Nb2Fe3Al in P63/mmc | DFT-r2SCAN | 400–700 nm absorption cross section per volume of a sphere in water in the small-particle limit 12 μm²/μm³ | 700–1350 nm absorption cross section per volume of a sphere in water in the small-particle limit 3.9 μm²/μm³
BaIr2B2 in I4/mmm | DFT-r2SCAN | 400–700 nm absorption cross section per volume of a sphere in water in the small-particle limit 14 μm²/μm³ | 700–1350 nm absorption cross section per volume of a sphere in water in the small-particle limit 8.3 μm²/μm³
Hf2IrN2 in I4/mmm | DFT-r2SCAN | 400–700 nm absorption cross section per volume of a sphere in water in the small-particle limit 14 μm²/μm³ | 700–1350 nm absorption cross section per volume of a sphere in water in the small-particle limit 9.7 μm²/μm³
Pd7ZnSb2Te2 in I4/mmm | DFT-r2SCAN | 400–700 nm absorption cross section per volume of a sphere in water in the small-particle limit 20 μm²/μm³ | 700–1350 nm absorption cross section per volume of a sphere in water in the small-particle limit 3.6 μm²/μm³
La8As4Se3S in R-3m | r2SCAN+rVV10 | 400–700 nm absorption cross section per volume of a sphere in water in the small-particle limit 9.1 μm²/μm³ | 700–1350 nm absorption cross section per volume of a sphere in water in the small-particle limit 23 μm²/μm³
AgCd in Pm-3m | DFT-r2SCAN | 400–700 nm absorption cross section per volume of a sphere in water in the small-particle limit 18 μm²/μm³ | 700–1350 nm absorption cross section per volume of a sphere in water in the small-particle limit 0.89 μm²/μm³
Zr2FeCo in Fm-3m | DFT-r2SCAN | 400–700 nm absorption cross section per volume of a sphere in water in the small-particle limit 11 μm²/μm³ | 700–1350 nm absorption cross section per volume of a sphere in water in the small-particle limit 6.2 μm²/μm³
La2Ir in Pnma | DFT-r2SCAN | 400–700 nm absorption cross section per volume of a sphere in water in the small-particle limit 19 μm²/μm³ | 700–1350 nm absorption cross section per volume of a sphere in water in the small-particle limit 5.9 μm²/μm³
Ni2IrSe6 in C2/m | r2SCAN+rVV10 | 400–700 nm absorption cross section per volume of a sphere in water in the small-particle limit 21 μm²/μm³ | 700–1350 nm absorption cross section per volume of a sphere in water in the small-particle limit 4.6 μm²/μm³
Ag7Zn2Al2 in Imm2 | DFT-r2SCAN | 400–700 nm absorption cross section per volume of a sphere in water in the small-particle limit 17 μm²/μm³ | 700–1350 nm absorption cross section per volume of a sphere in water in the small-particle limit 2.7 μm²/μm³
Ta2GaC MAX phase in P63/mmc | DFT-r2SCAN | 400–700 nm absorption cross section per volume of a sphere in water in the small-particle limit 12 μm²/μm³ | 700–1350 nm absorption cross section per volume of a sphere in water in the small-particle limit 5.6 μm²/μm³
SrCa2Ag2Sn2 in R-3m | DFT-r2SCAN | 400–700 nm absorption cross section per volume of a sphere in water in the small-particle limit 13 μm²/μm³ | 700–1350 nm absorption cross section per volume of a sphere in water in the small-particle limit 2.1 μm²/μm³
Nb2PtSe2S4 in C2/m | r2SCAN+rVV10 | 400–700 nm absorption cross section per volume of a sphere in water in the small-particle limit 7.2 μm²/μm³ | 700–1350 nm absorption cross section per volume of a sphere in water in the small-particle limit 5.0 μm²/μm³
LaRhGa2 in Cmmm | DFT-r2SCAN | 400–700 nm absorption cross section per volume of a sphere in water in the small-particle limit 23 μm²/μm³ | 700–1350 nm absorption cross section per volume of a sphere in water in the small-particle limit 5.3 μm²/μm³
HfTiRh2 in P4/mmm | DFT-r2SCAN | 400–700 nm absorption cross section per volume of a sphere in water in the small-particle limit 14 μm²/μm³ | 700–1350 nm absorption cross section per volume of a sphere in water in the small-particle limit 6.8 μm²/μm³
Pt9AgIn2 in P4/mmm | DFT-r2SCAN | 400–700 nm absorption cross section per volume of a sphere in water in the small-particle limit 15 μm²/μm³ | 700–1350 nm absorption cross section per volume of a sphere in water in the small-particle limit 3.9 μm²/μm³
La2PdAg3Sn4 in P-4m2 | DFT-r2SCAN | 400–700 nm absorption cross section per volume of a sphere in water in the small-particle limit 19 μm²/μm³ | 700–1350 nm absorption cross section per volume of a sphere in water in the small-particle limit 6.6 μm²/μm³
ZrRh5In2 in I4/mmm | DFT-r2SCAN | 400–700 nm absorption cross section per volume of a sphere in water in the small-particle limit 13 μm²/μm³ | 700–1350 nm absorption cross section per volume of a sphere in water in the small-particle limit 3.3 μm²/μm³
BaIr2AsP in I4mm | DFT-r2SCAN | 400–700 nm absorption cross section per volume of a sphere in water in the small-particle limit 15 μm²/μm³ | 700–1350 nm absorption cross section per volume of a sphere in water in the small-particle limit 8.6 μm²/μm³
Ta2NbRu3 in P4/mmm | DFT-r2SCAN | 400–700 nm absorption cross section per volume of a sphere in water in the small-particle limit 8.4 μm²/μm³ | 700–1350 nm absorption cross section per volume of a sphere in water in the small-particle limit 4.2 μm²/μm³
Li3La3InSi2 in P-62m | DFT-r2SCAN | 400–700 nm absorption cross section per volume of a sphere in water in the small-particle limit 16 μm²/μm³ | 700–1350 nm absorption cross section per volume of a sphere in water in the small-particle limit 4.6 μm²/μm³
Zr2Ni2Zn in Immm | DFT-r2SCAN | 400–700 nm absorption cross section per volume of a sphere in water in the small-particle limit 15 μm²/μm³ | 700–1350 nm absorption cross section per volume of a sphere in water in the small-particle limit 4.8 μm²/μm³
Ag5SF4 in I4/m | DFT-r2SCAN | 400–700 nm absorption cross section per volume of a sphere in water in the small-particle limit 8.2 μm²/μm³ | 700–1350 nm absorption cross section per volume of a sphere in water in the small-particle limit 15 μm²/μm³
Pt3Cu in Cmmm | DFT-r2SCAN | 400–700 nm absorption cross section per volume of a sphere in water in the small-particle limit 14 μm²/μm³ | 700–1350 nm absorption cross section per volume of a sphere in water in the small-particle limit 2.4 μm²/μm³